Computed values

rev-vdW-DF2 gives the reaction ZrHCpCl2* + H* → ZrCpCl2* + H2* on Al-terminated D023-ZrAl3(110) (remark: this method missed its lab check; a lower minimum lies just before the saddle) an activation barrier with respect to the separately adsorbed reactants of 1.46 eV.
ωB97X-D3(BJ) gives gaseous InF3(CO)⁻ (doublet, in loosely held pieces, anion of: carbonyltrifluoroindium) a zero-point vibrational energy (ZPVE) of 0.279 eV, a lowest harmonic frequency of 17 1/cm and a highest normal-mode frequency (harmonic) of 2224 1/cm.
r²SCAN predicts that the arsenic vacancy (V_As) close to the interface of indium-terminated InAs(001) with HfO2 (interface 1, upper (001) surface of InAs, cation-terminated, adjoining HfO2: site 1.9 Å within InAs, bonded to 4 In) (remark: one site in one model; one charge is only metastable; not converged with the cell's size; the same calculation in HSE06 missed its lab check) has a +3/+1 CTL relative to the InAs VBM of -0.08 eV, a +2/+1 CTL relative to the InAs VBM of -0.22 eV and a +1/0 CTL relative to the InAs VBM of 0.54 eV.
r²SCAN predicts that an In atom (bonded to 5 O; 3.29 Å from the defect) at interstitial H (charge +1; as a hydroxyl; nearest metals Zn at 2.2 Å, Zn at 2.4 Å, Zn at 2.4 Å, Zn at 2.5 Å and Zn at 3.2 Å) in amorphous mixed oxide of indium, gallium and zinc in the atomic proportions 2:1:3 (remark: such values missed their lab check, which had only other elements; a learned potential made the glass; includes a lasting rearrangement of the glass) has a ¹¹⁵In NQCC (C_Q) of -259 MHz and a ηQ of 0.85.
r²SCAN predicts that a Zn atom (bonded to 4 O; to 5 O without the defect; 2.42 Å from the defect) at an O vacancy (charge +2; the missing O was bonded to 2 Ga and 2 Zn; nearest metals Ga at 2.0 Å, Zn at 2.4 Å, Ga at 2.8 Å, Zn at 2.9 Å and Zn at 3.3 Å) in amorphous mixed oxide of indium, gallium and zinc in the atomic proportions 1:4:1 (remark: not checked against measurements; a learned potential made the glass; without the cell's charged background, about 0.2 eV higher per unit of positive charge; with the core hole its sign may differ) has a Zn 1s binding energy shift without final-state effects, relative to the Zn average in the defect-free film of -0.21 eV and a change in the atom's initial-state Zn 1s binding energy on introducing the defect of 0.33 eV.
RPBE//rev-vdW-DF2 gives the decomposition of CH3CH2I* to C2H5* + I* on the (0001) surface of ruthenium precovered with ethylbenzene at 1.3 molecules per square nanometer (1.59 nm² cell, PhEt: ethylbenzene) (remark: the clean surface's cell may differ in width) a transition-state energy relative to that on the clean surface, both referenced to the gas phase of 0.64 eV.
HISS predicts that the oxygen vacancy (V_O) close to the interface of gallium-terminated GaAs(001) with HfO2 (5.7 Å into the amorphous HfO2 from interface 2, the lower cation-terminated (001) face of GaAs against HfO2, at a site bonded to 3 Hf) (remark: one site in one model; shallow levels aren't counted) has a charge state stable throughout the band gap of GaAs of 1 e.
harmonic transition-state theory on RPBE//rev-vdW-DF2 predicts that the reaction MoH2Cp2* → MoH2(Cp)* + (Cp)* on Mo(110) precovered with 1.1 (Cp) per nm² (1.75 nm² cell) (remark: an adsorbate's ring lies on the surface, and has nearly left its metal; it may split as it lands; may be too fast, as any rise to the separated fragments isn't counted) has a log10 kf(200 °C) in s⁻¹ of 11.8, a log10 kf(300 °C) in s⁻¹ of 12.0 and a log10 kf(400 °C) in s⁻¹ of 12.2.
r²SCAN ΔSCF on r²SCAN+rVV10 geometries gives a V atom (in ClHO2V; bonded to 2 O and Cl, and to O of the surface) of the adsorbed product of the step O-VOCl2* + H2O → O-VOCl(OH)* + HCl (earlier: VOCl3 binds at O-H and loses Cl as HCl) on α-cristobalite SiO2(101) with 4.9 single silanols per nm² (coverage 0.61 per nm²) (remark: its lab check passed, but had no case like this; its calibration, in a metal, may not carry over; the product may have lower forms; less sure, as electrons probably drifted into a level that the hole pulls down; less sure for a transition metal in a compound) an EB(V 2p3/2) (adsorbate-free surface E_vac = 0, calibrated to one experimental line) of 523.49 eV.
RPBE gives B at the Σ13 (510)[001] symmetric tilt grain boundary in bcc W (one solute atom per 0.77 nm²) (remark: the same calculation in r2SCAN missed its lab check) an E_seg at the most stable segregation site, relative to an interstitial site in bulk W (negative if bound) of -4.37 eV.
HSE gives Y on Zr's site next to interstitial H in HfZrO4 (space group Pc) (polar orthorhombic phase, Hf and Zr in alternate (001) planes, charge +1, spin 1/2, about C1 symmetry, nucleus: H with 1 O at 0.97 Å, 1 Hf at 2.43 Å, 1 Zr at 2.43 Å and 1 Y at 2.74 Å, part of the defect, 2.96 Å from the atom with the most spin) (remark: a lower, rearranged state exists) a ¹H isotropic hyperfine coupling constant of 0.00 MHz, a ¹H anisotropic hyperfine constant b (A∥ = a + 2b) of 2.42 MHz and a Voronoi spin population of the atom of -0.002 electrons.
r²SCAN molecular dynamics predicts that one impact of a neutral 50 eV Ar atom on β-Si3N4(0001), bare and reconstructed (normally incident, aimed 0.67 Å from N at depth 0.5 Å and 1.64 Å from Si at depth 0.9 Å, substrate temperature 0 K, depths relative to the highest substrate atom, negative above it) (remark: one trajectory, not a mean) has an E_kin,proj(t = 31.3 fs) of 18.86 eV, an E_kin,proj(t = 58.4 fs) of 2.64 eV, an E_kin,proj(t = 127.4 fs) of 4.17 eV, an E_kin,proj(t = 168.5 fs) of 5.11 eV and an E_kin,proj(t = 207.4 fs) of 5.48 eV.
ωB97X-D3(BJ) gives the TS of the protolysis SiI3OCH3(g) + HI(g) → SiI4(g) + CH3OH(g) (on the singlet surface) a Si···O separation in the bond undergoing cleavage of 1.80 angstrom, a Mayer bond order (MBO) of the Si–O bond being broken of 0.82, a H···I separation in the bond undergoing cleavage of 2.11 angstrom, a Mayer bond order (MBO) of the H–I bond being broken of 0.34, a Si···I separation in the nascent bond of 2.99 angstrom and a Mayer bond order of the developing silicon–iodine bond of 0.50.
detailed balance with unit sticking on RPBE//rev-vdW-DF2 predicts that SiI3N(CH3)2 adsorbed on Si-terminated HfSi(210) (axes b < c < a) (remark: the same calculation in rev-vdW-DF2 missed its lab check on binding energies; an adsorbate has partly split; some starts fell apart, so it may be short-lived) has a lg(k_des/s⁻¹) at T = 200 °C of 9.9, a lg(k_des/s⁻¹) at T = 300 °C of 11.2 and a lg(k_des/s⁻¹) at T = 400 °C of 12.1.
HSE predicts that the titanium–magnesium complex (Ti_Si–Mg_Si) in 4H-SiC (space group P63mc) (Si_h–Si_k site pair, M(q = +1) = 3 μ_B, M(q = 0) = 2 μ_B) (remark: the spin is unsure; the pair isn't bound at some charges; such barriers missed their lab check, and real ones can be far lower) has a classical barrier for hole capture at charge state 0 (configuration-coordinate diagram) of 0.01 eV and a hole capture barrier from Marcus theory (initial charge state 0) of 0.01 eV.
rev-vdW-DF2 predicts that an ordered monolayer of the phosphonic acid C18H39O3P (R-PO(OH)2 → RPO3H* + ½ H2, R = octadecyl) on clean Pd(111) single-crystal surface (5.09 molecules/nm², 1 per cell) (remark: this kind of calculation missed its lab check; r2SCAN+rVV10's magnetism here may be an artefact; such changes were mostly too negative) has a ΔWF upon coating of -1.66 eV.
r²SCAN + T-matrix predicts that Co on Hf's site in monoclinic HfO2 (space group P21/c) (charge -2, 3 unpaired electrons) (remark: not checked against measurements; the defect's scattering is probably a little low; a charged defect's resonance can depend on the cell's size; leaves out scattering by the defect's spin or reorientation; the host's anharmonic force constants fit less well than usual) has a lowest resonance frequency in phonon scattering from the phase shifts, including broad resonances of 4.4 THz.
r²SCAN gives Fe solute in hexagonal TiB2 (space group P6/mmm) (chemical potentials bounded by the elemental phases or spontaneous vacancy formation, competing compounds not considered) (remark: not checked against measurements; may not be converged with the cell's size; this route is in doubt) an equilibrium interstitial diffusion activation energy Q in the Ti-rich limit, measured from its lowest-energy site of 4.73 eV and an equilibrium interstitial diffusion activation energy Q in the B-rich limit, measured from its lowest-energy site of 7.96 eV.
ωB97M-V/C-PCM//B3LYP-D4 predicts that H3PO4-mediated Si–O bond scission in the SiO2 model cluster SiF3-OSiH3 in water (etchant at 1 mol/L, no additional explicit waters, associative path) (remark: this method missed its lab check) has a free energy of the pre-reaction complex with respect to the isolated reactants at 25 °C of 25.3 kJ/mol, a relative Gibbs energy of TS1 (Si-O formation, 25 °C, separated reactants taken as zero) of 30.0 kJ/mol, a relative Gibbs energy of intermediate 1 (adduct, 25 °C, separated reactants = 0) of 21.3 kJ/mol, a ΔG(separated reactants → adduct Int2) at 25 °C of 46.2 kJ/mol, a ΔG‡ for Si-O bond cleavage via TS3 measured from the separated reactants at 25 °C of 55.9 kJ/mol and a Gibbs free energy of the product complex relative to the separated reactants at 25 °C of 43.9 kJ/mol.
RPBE on r²SCAN geometries predicts that substitutional yttrium on the molybdenum site (Y_Mo) in cubic Mo3Al (space group Pm-3n) (remark: not checked against measurements) has a defect formation energy of dissolved Y, chemical potentials fixed by bulk Y and bulk Mo of 2.04 eV.
binary-encounter-Bethe (BEB) theory on G0W0 levels//ωB97X-D3(BJ) predicts that gaseous SeH(NiPr2) (name: (diisopropylamido)hydridoselenium) (remark: not checked against measurements) has a peak position of the electron-impact ionization cross section of 70 eV.
LC-ωPBE-D3(BJ)/SMD//B3LYP-D4 gives the H3PO4-induced splitting of the Si–N bond in a water-solvated silicon nitride cluster (SiF3-NHSiH3) (4 additional explicit H₂O, etchant at 1 mol L⁻¹, associative reaction path) (remark: this method missed its lab check) a relative Gibbs energy of TS1 (Si-O formation, 25 °C, separated reactants taken as zero) of 22.9 kJ/mol, a relative Gibbs energy of intermediate 1 (adduct, 25 °C, separated reactants = 0) of -5.3 kJ/mol, a free energy of the hydrogen-transfer transition state TS2 with respect to the isolated reactants at 25 °C of 12.9 kJ/mol, a ΔG(separated reactants → adduct Int2) at 25 °C of -12.7 kJ/mol, a Gibbs energy of the third activated complex (Si-O bond forming) minus the summed Gibbs energies of the individual reactants at 25 °C of 6.8 kJ/mol and a Gibbs free energy of the third intermediate (adduct) relative to the separated reactants at 25 °C of -46.3 kJ/mol.
r²SCAN+rVV10//rev-vdW-DF2 predicts that the surface step SiHCl3* → SiHCl2* + Cl* on the Ni termination of δ-Ni2Si(100) (cell axes b < a < c) covered beforehand with 2.9 CH2CHCH2 per nm² (simulation cell of 1.05 nm² in the surface plane) (remark: the same calculation in rev-vdW-DF2 missed its lab check on clean surfaces' barriers; the barrier may be too high, as the path starts above the reactants' lowest state; the layer rearranges into a higher form than its reference, and a lower one may exist) has an Ea of the reverse step, with the products adsorbed apart as the reference of 1.07 eV, a transition-state energy referenced to the vapor-phase reactant of -0.38 eV and a transition-state energy relative to that on the clean surface, both referenced to the gas phase of 1.15 eV.
HSE06 ΔSCF on r²SCAN geometries predicts that the vacancy–magnesium complex (Vac_N–Mg_B) in h-BN (space group P63/mmc) (at the measured lattice, charge -2, atom: N with 2 B at 1.38 Å and 1 Mg at 1.92 Å, 1.9 Å from the defect) (remark: such values missed their lab check) has a N 1s XPS chemical shift relative to the defect-free host of -4.09 eV.
r²SCAN gives the fluorine–sodium complex (F_i–Na_Ca) in fluorite CaF2 (charge state 0, Cs symmetry) (remark: the structure may be metastable in r2SCAN; the structure changed as it relaxed) a d(F–F) (shortest at the defect, 72-site supercell, one k-point) of 1.687 angstrom, an average distance between the defect Na and its 3 neighbouring F atoms in a supercell of 72 lattice sites sampled at a single k-point of 2.201 angstrom and a total spin magnetic moment of 0 μ_B.
r²SCAN predicts that an In atom (bonded to 6 O; 3.42 Å from the defect) at interstitial H (charge -1; as H on metal; nearest metals Zn at 1.6 Å, Zn at 2.4 Å, In at 2.7 Å, In at 3.3 Å and In at 3.4 Å) in amorphous indium-zinc oxide (2:1 In:Zn) (remark: not checked against measurements; a learned potential made the glass; usually not the lowest form at this charge; without the cell's charged background, about 0.2 eV higher per unit of positive charge; with the core hole its sign may differ) has an In 1s binding energy shift without final-state effects, relative to the In average in the defect-free film of -0.24 eV and a change in the atom's initial-state In 1s binding energy on introducing the defect of 0.14 eV.
r²SCAN+rVV10 gives a free-standing (01-12) film of 8 cation layers cut from α (corundum, R-3c) Al2O3 (indexed on a 4.8 × 4.8 × 13.0 Å cell, with 1 × (3 O replaced by 2 N) on each face per 24 Å² cell) (remark: not checked against measurements) an interlayer relaxation between cation layers 1 and 2 relative to the bulk (numbered from the surface, averaged over both faces) of -5.1 %, an interlayer relaxation between cation layers 2 and 3 relative to the bulk (numbered from the surface, averaged over both faces) of -3.3 %, an interlayer relaxation between cation layers 3 and 4 relative to the bulk (numbered from the surface, averaged over both faces) of 2.7 % and an interlayer relaxation between cation layers 4 and 5 relative to the bulk (numbered from the surface, averaged over both faces) of -0.6 %.
CCSD(T)//ωB97X-D3(BJ) gives the gas-phase ligand-exchange reaction Pt(CH3)2(CO)2 + GeH4 → PtH(CH3)(CO)2 + GeH3CH3 (remark: not checked against measurements) an enthalpy of reaction at 298 K of -25.7 kJ/mol.
HSE06 on r²SCAN geometries predicts that an In atom (bonded to 4 O; to 5 O without the defect; 2.56 Å from the defect) at an O vacancy holding one H (charge -1; as H on metal; the missing O was bonded to 4 In; nearest metals In at 1.7 Å, In at 1.9 Å, In at 2.6 Å, In at 2.6 Å and In at 4.0 Å) in amorphous mixed oxide of indium, gallium and zinc in the atomic proportions 10:1:1 (remark: such values missed their lab check, which had only other elements; a learned potential made the glass; it may ionize in a larger cell; metals trap two of the electrons, and in HSE06 such forms are almost never as stable as charge +1; the sign means little, as η is near 1) has a ¹¹⁵In NQCC (C_Q) of 254 MHz.
rev-vdW-DF2 predicts that the reaction CoCp(CO)2* → Co(cyclo[CCHCHCHCH])(CO)2* + H* on Co/Si-terminated CoSi(100) precovered with 6.4 Cl per nm² (simulation cell of 1.56 nm² in the surface plane) (remark: this method missed its lab check on clean surfaces' barriers) has a transition-state energy relative to that on the clean surface, both referenced to the gas phase of 1.54 eV.
HSE06+D3(BJ) predicts that Mo substituting for Si near the interface of amorphous SiO2 on single-layer MoS2 (5.3 Å into the amorphous SiO2 from interface 2, at a site bonded to 4 O, Fermi level at the VBM of monolayer MoS2, against bcc Mo and Si) (remark: one site in one model; a hybrid's energy for a metal is a doubtful reference; not checked against measurements) has a defect formation energy in charge state +1 of 4.73 eV and a defect formation energy in charge state 0 of 5.43 eV.
optB88-vdW//rev-vdW-DF2 gives Ti(CH3)2Cp2 adsorbed on Si-terminated C54-TiSi2(111) precovered with 2.8 (Cp) per nm² (simulation cell of 1.82 nm² in the surface plane) (remark: the same calculation in rev-vdW-DF2 missed its lab check on clean surfaces) an adsorption energy ΔE_ads (exothermic negative) of -0.96 eV and a change in adsorption energy relative to the clean surface (positive = weaker binding) of -0.15 eV.